Calculated properties

the reaction Rh(C2H4)2(acac)* → Rh(C2H4)(acac)* + C2H4* on Rh(211) precovered with 5.6 CH3 per nm², 1.78 nm² cell, acac: acetylacetonate by rev-vdW-DF2 (remark: this method missed its lab check on clean surfaces' barriers; DFT didn't follow the whole path; it binds differently on the clean surface) => transition-state energy relative to that on the clean surface, both referenced to the gas phase 1.81 eV
H split-off from the Ru(C₆H₆)(chd) adsorbate, leaving Ru(cyclo[CCHCHCHCHCH])(chd)* and H*, on Ru(0001) precoated with 7.5 CO per square nanometre, 1.59 nm² cell, chd: 1,3-cyclohexadiene by rev-vdW-DF2 (remark: this method missed its lab check on clean surfaces' barriers; the clean surface's cell may differ in width) => transition-state energy relative to that on the clean surface, both referenced to the gas phase 0.09 eV
MoOCl₄* → MoCl₄* + O* on Mo(321) precovered with 5.4 Al/nm², slab area 1.11 × 10⁻¹⁴ cm² per cell by r²SCAN+rVV10//rev-vdW-DF2 (remark: the same calculation in rev-vdW-DF2 missed its lab check on clean surfaces' barriers; the clean surface's value is doubtful) => transition-state energy relative to that on the clean surface, both referenced to the gas phase 2.14 eV
the reaction IrCp(CO)2* + O* → IrCp(CO)* + CO2* on Ir(111) precovered with 7.4 O per nm², 1.61 nm² cell by r²SCAN+rVV10//rev-vdW-DF2 (remark: the same calculation in rev-vdW-DF2 missed its lab check on clean surfaces' barriers; the barrier may be far too high, as the path may not begin at the reactant's lowest pose; it binds differently on the clean surface; the clean surface's cell may differ in width; the clean surface's value is doubtful) => transition-state energy relative to that on the clean surface, both referenced to the gas phase 2.27 eV
SiH₃CH₃* → SiH₂CH₃* + H* over Si-terminated CoSi₂(111) in the presence of 3.4 acetylacetonate (acac) per nm², 1.49 nm² cell, acac: acetylacetonate by RPBE//rev-vdW-DF2 (remark: the layer has a lower arrangement that the search missed; the clean surface's cell may differ in width) => transition-state energy relative to that on the clean surface, both referenced to the gas phase 1.76 eV
reaction SiH₃N(CH₃)₂* → N(CH₃)₂* + SiH₃* on the Co/Si termination of CoSi(100) precovered by acac at 2.6 per nm², 1.56 nm² cell, acac: acetylacetonate by r²SCAN+rVV10//rev-vdW-DF2 (remark: the same calculation in rev-vdW-DF2 missed its lab check on clean surfaces' barriers; the energy of spin polarization is rev-vdW-DF2's; only an estimate, as no saddle converged; the slab's lower magnetic state isn't used; it binds differently on the clean surface; the clean surface's cell may differ in width) => transition-state energy relative to that on the clean surface, both referenced to the gas phase 2.29 eV
MoOCl₄* dissociation to MoCl₄* + O* over Si-precovered, Si-terminated Mo₃Si(110) (8.9 adatoms/nm²), slab area 1.35 × 10⁻¹⁴ cm² per cell by optB88-vdW//rev-vdW-DF2 (remark: the same calculation in rev-vdW-DF2 missed its lab check on clean surfaces' barriers; the surface itself rearranges; only an estimate, as no saddle converged; it binds differently on the clean surface) => transition-state energy relative to that on the clean surface, both referenced to the gas phase 2.15 eV